Simulation summary

compound  space group  case  theory  remark  result
vacuum-separated Hf$_{0.5}$Zr$_{0.5}$O$_{2}$ (100) slab containing 6 cation planes and constructed from the non-centrosymmetric orthorhombic structure (space group Pca2_1)  -  polar axis c, Hf and Zr in alternate planes, 1×2 cell, bare, doped with 1 Y for Hf and 1 interstitial H per 51 Å² cell, dopants in the second cation layer at the face with the lower vacuum level before doping  r2SCAN+rVV10  not checked against measurements; includes a move of the H to the surface; the k-mesh can miss a band edge  ionization energy of the face with the higher pre-doping vacuum level 7.59 eV; E$_{vac}$ − E$_{VBM}$ at the face with the lower vacuum level before doping 5.90 eV; χ at the face whose vacuum level was higher before doping 4.25 eV; χ at the face whose vacuum level was lower before doping 2.56 eV; theoretical E$_{g}$ (counting any surface states) 3.34 eV
orthorhombic ruthenium silicide (Ru$_{2}$Si)  No. 62  carbon–vacancy complex (C$_{\mathrm{i}}$–V$_{\mathrm{Ru}}$), vacancy on the 4c Ru site whose nearest neighbor is Si at 2.44 Å, in another hole beside the vacant site  PBEsol + defect scattering theory  not checked against measurements; less reliable, as a host atom has left its site  average residual resistivity per at.% over crystal directions, dilute limit 67.1 μΩ cm per at.%
(OH + H)/Si$_{0.5}$Ge$_{0.5}$(100) (Si–OH and Ge–H on each dimer, alternate sides of the row)  -  surface Ge atom (bonded to H and 2 Si, and to C of the adsorbate; 1.4 Å below the adsorbate-free surface's top heavy atom) beside reacted C2H4 (inserted into a surface Ge-Si bond), coverage 0.82 per nm²  r2SCAN+rVV10  one random arrangement of the alloy; other products may be lower  r(Ge-H) 1.55 Å; shortest Ge–Si bond length 2.38 Å; distance from Ge to its farthest bonded Si neighbor 2.41 Å; Ge–C bond length to the adsorbate 1.98 Å
S monomer on Au(100)  -  -  transition-state theory on RPBE with r2SCAN+rVV10's prefactor  the same calculation in r2SCAN+rVV10 missed its lab check on barriers  surface-diffusion hop rate per path, lowest-barrier direction, 25 °C 2.6e+06 s⁻¹; surface-diffusion hop rate per path, lowest-barrier direction, 100 °C 4e+07 s⁻¹; surface-diffusion hop rate per path, lowest-barrier direction, 250 °C 8.8e+08 s⁻¹; surface-diffusion hop rate per path, lowest-barrier direction, 400 °C 4.9e+09 s⁻¹
an O vacancy near the interface of amorphous La2O3 on amorphous SiO2  -  6.0 Å into the amorphous SiO2 from interface 1  HISS  one site in one model; a metastable level in HSE06; the same calculation in HSE06 missed its lab check  (+2/+1) charge transition level above the a-La$_{2}$O$_{3}$ VBM 1.08 eV; (+1/0) charge transition level above the a-La$_{2}$O$_{3}$ VBM 0.35 eV; (-1/-2) charge transition level above the a-La$_{2}$O$_{3}$ VBM 4.98 eV
O vacancy close to the Si(111)/SiO$_{2}$ interface  -  1.9 Å into the amorphous SiO2 from interface 1, at a site bonded to 2 Si, Fermi level at the VBM of Si, against O2 molecules  r²SCAN  one site in one model; not checked against measurements  ΔE$_{f}$, charge state 0 5.18 eV
thermal Ni(CH$_{2}$CHCH$_{2}$)$_{2}$–SiH$_{4}$ ALD of NiSi onto a NiSi(010) slab terminated by both Ni and Si (axes b < a < c)  -  doses: 10 Pa for 2 s then 100 Pa for 10 s, with 5 s purges  a mean-field microkinetic model on RPBE//rev-vdW-DF2 (worse than guessing on published processes)  this model missed its lab check; growth from the precursor alone may be false; the precursor already loosens a ligand as it lands; the model has no sink for the precursor's carbon, so any that stays limits growth; saturation is unsure, as dense layers rebuild the surface; unlimited, CVD-like growth from an endless supply of gas, off the film's composition, with solid C favoured; the amount may depend on the film's assumed reach; the precursor alone deposits more if its residues can form a compound  net Ni loading per cycle at T = 400 °C 330 atoms/nm²; net Si loading per cycle at T = 400 °C 660 atoms/nm²
aqueous conversion of [Pb(C2H7O7P2)(H2O)4]⁺ (distorted pentagonal pyramidal, singlet, ligand bound by 2 phosphoryl O, protonated at alcohol O and phosphoryl O ×3) to [Pb(C2H7O7P2)(H2O)]⁺ (trigonal pyramidal, singlet, ligand bound by 2 phosphoryl O, protonated at alcohol O and phosphoryl O ×3)  -  balanced by liquid water; ligand, in any protonation state: 1-hydroxyethane-1,1-diphosphonate  ωB97M-V/SMD//B3LYP-D4 with no outer waters  not checked against measurements  standard ΔG at 25 °C -15.5 kJ mol⁻¹
monoclinic ZrO$_{2}$  No. 14  niobium–hydrogen complex (Nb$_{\mathrm{Zr}}$–H$_{\mathrm{i}}$), charge +1, C1 symmetry  r²SCAN  -  H–O bond length at the defect 0.979 Å; H···A distance (A = nearest acceptor faced by the defect H, here O) 1.948 Å; net integrated spin magnetization 1 Bohr magnetons
gaseous PtMe2(PMe3)  -  name: dimethyl(trimethylphosphine)platinum  binary-encounter-Bethe (BEB) theory on G0W0 levels//ωB97X-D3(BJ)  not checked against measurements  electron-impact total ionization cross section (TICS) at 50 eV 28.7 Å²; electron-impact total ionization cross section (TICS) at 70 eV 29.6 Å²; electron-impact total ionization cross section (TICS) at 100 eV 28.3 Å²; electron-impact total ionization cross section (TICS) at 200 eV 22.0 Å²; electron-impact total ionization cross section (TICS) at 500 eV 12.7 Å²; electron-impact total ionization cross section (TICS) at 1000 eV 7.65 Å²
aqueous-phase cleavage of the Si-O bond joining Si(CH$_{3}$)$_{2}$(OH) and OSiH$_{3}$ in a cluster model of a low-k organosilicate by HO$_{2}$⁻ whose O-O bond is not broken  -  3 further explicit waters, etchant at 1 mol/L, associative path  ωB97M-V/SMD//B3LYP-D4  this method missed its lab check  ΔG‡ at 25 °C (maximum rise in G from the reactants or any prior minimum) 56.5 kJ mol⁻¹; log10(k$_{Eyring}$/s⁻¹) per bond at 25 °C with 1 mol/L etchant 2.9; dilute-limit log k at 25 °C (k = second-order Eyring rate constant per bond in M⁻¹ s⁻¹) 3.4
amorphous mixed oxide of indium, gallium and zinc in the atomic proportions 1:3:2  -  O atom (bonded to 2 Ga and 1 Zn; 3.08 Å from the defect) at an O vacancy (charge 0; the missing O was bonded to 2 In and 2 Zn; nearest metals Zn at 1.4 Å, In at 1.8 Å, Zn at 2.3 Å, In at 3.1 Å and Zn at 3.2 Å)  LAK on r2SCAN geometries  such values missed their lab check; a learned potential made the glass  ¹⁷O quadrupolar coupling constant C_Q 4.91 MHz
α-cristobalite SiO$_{2}$(101) with a single-silanol density of 4.9 nm⁻²  -  band of the O-H stretch of weakly hydrogen-bonded OH bonded to Si (one mode per cell) at the reacting site after the step O-H* + Hf(OiPr)4 → O-Hf(OiPr)3* + iPrOH, 1.6 nm² cell  rev-vdW-DF2  such values missed their lab check in r2SCAN+rVV10; the product may have lower forms  harmonic frequency 3605 cm⁻¹
β-phase Si$_{3}$N$_{4}$ (0001) surface functionalized with OH at 6.0 groups/nm² and NH at 6.0 groups/nm²  -  etch step (*N)2Si(OH)2 + H2O(g) + H2O(g) → (*N)Si(OH)3 + *NH + H2O(g) (H2O breaking the Si-N back bond, with a second H2O as the proton's relay; once the site has reacted with 1 H2O; the site also has a dative bond to *NH2), 1.50 nm² cell  r2SCAN+rVV10  includes the relief of any strain from the step before; the surface is metastable, as it has a lower form  d(Si–O) of the new bond in the product 1.77 Å; d(N–H) of the new bond in the product 1.04 Å
chlorinated monoclinic HfO2(-111), with 9.2 Cl per nm²  -  ligand transfer Cl* + HI → I* + HCl, which hands I to a top Hf atom (originally bonded to 4 O and 3 Cl), 1.31 nm² cell  RPBE//r2SCAN+rVV10  not checked against measurements; a far lower form of the product probably exists; includes the strain of a crowded layer; the product has a lower form  reaction energy from the separated reactants to the separated products 1.36 eV; desorption energy of the gaseous reaction product -0.11 eV
gallium arsenide (GaAs)  -  boron–hydrogen complex (B$_{\mathrm{Ga}}$–H$_{\mathrm{i}}$), charge -1, C3v symmetry, local vibrational mode: the 2nd highest of 4, a bend or wag of H across its bond to B, 2-fold degenerate  PBEsol at r2SCAN's lattice  -  harmonic wavenumber for a supercell of 64 lattice sites with single-k-point sampling 952 cm⁻¹
amorphous mixed oxide of indium, gallium and zinc in the atomic proportions 2:1:3  -  O atom (neighbours In at 2.00 Å (which has 6 O), In at 2.10 Å (6 O), In at 2.10 Å (5 O); 3.4 Å from the defect) at an O vacancy (charge 0; the missing O was bonded to 2 In and 2 Zn; nearest metals Zn at 1.6 Å, In at 1.7 Å, In at 2.4 Å, Zn at 2.4 Å and Zn at 3.7 Å)  r2SCAN with half a core hole  such values missed their lab check; a learned potential made the glass  change in oxygen K-edge X-ray absorption onset energy from that of the same atom without the defect -0.38 eV; defect-induced shift of the same atom's O K-edge absorption centroid 0.07 eV
the reaction Mo(CH2CHCHCH2)3* + O* → Mo(CH2CHCHCH2)2(CH2CHCCH2)* + OH* on Mo(110)  -  -  optB88-vdW//rev-vdW-DF2  this method puts whole depositions too far uphill  reaction energy with each species adsorbed separately 0.95 eV
gas-phase reaction WCl$_{2}$F$_{3}$ + HF → WClF$_{4}$ + HCl  -  -  PW6B95-D3(BJ)//ωB97X-D3(BJ)  the same calculation in ωB97M-V missed its lab check on activation energies; the saddle lies below the separated products; strong spin-orbit coupling is left out  enthalpy of the doublet transition state relative to the separated reactants at 298 K -16.7 kJ mol⁻¹
amorphous indium gallium oxide with an atomic In:Ga ratio of 3:1  -  In atom (bonded to 5 O; to 4 O without the defect; 3.80 Å from the defect) at an O vacancy (charge 0; the missing O was bonded to 2 In and 2 Ga; nearest metals Ga at 1.7 Å, In at 2.3 Å, Ga at 2.4 Å, In at 2.5 Å and Ga at 3.5 Å)  r²SCAN  such values missed their lab check, which had only other elements; a learned potential made the glass; the structure isn't a minimum in HSE06; it may ionize in a larger cell  ¹¹⁵In quadrupolar coupling constant C_Q -162 MHz; electric field gradient asymmetry parameter 0.28
(CH3)2NNH2/Ru(0001) with 2.5 acac nm⁻² preadsorbed  -  1.59 nm² cell, acac: acetylacetonate  r2SCAN+rVV10//rev-vdW-DF2  the same calculation in rev-vdW-DF2 missed its lab check on clean surfaces  surface binding energy of the adsorbate, E$_{b}$ (negative if bound) -1.21 eV
AlN, layered hexagonal, buckling suppressed by constraint, cation-site dopants Zn (16.7%) and Hf (16.7%)  -  clamped to the wurtzite phase's (0001) plane at -3% biaxial strain, one quasi-random Al32Zn8Hf8N48 cell  r²SCAN  not checked against measurements  film energy relative to the wurtzite-type film 517.5 meV per formula unit
gas-phase oxidative addition Ru(CH3)Cp(CO) + CH4 → RuH(CH3)2Cp(CO)  -  -  r2SCAN-D4//ωB97X-D3(BJ)  the same calculation in ωB97M-V missed its lab check on activation energies; one step's saddle wasn't found in DFT  TS enthalpy at 298 K relative to separated reactants (singlet pathway, step 2 of 2) -1.2 kJ mol⁻¹
amorphous gallium zinc oxide with an atomic Ga:Zn ratio of 5:1  -  O atom (neighbours Ga at 1.80 Å (which has 4 O), Ga at 1.84 Å (3 O); 2.34 Å from the defect) at an O vacancy (charge 0; the missing O was bonded to 3 Ga; nearest metals Ga at 1.2 Å, Ga at 1.7 Å, Ga at 2.6 Å, Ga at 3.1 Å and Ga at 3.1 Å)  r2SCAN with half a core hole  such values missed their lab check; a learned potential made the glass; includes a lasting rearrangement of the glass  change in oxygen K-edge X-ray absorption onset energy from that of the same atom without the defect -1.10 eV; defect-induced shift of the same atom's O K-edge absorption centroid -0.73 eV